DFT results

formula  symmetry  functional  calculated energy band gap [eV]
BaGa2I4  #139  r2SCAN+rVV10  1.92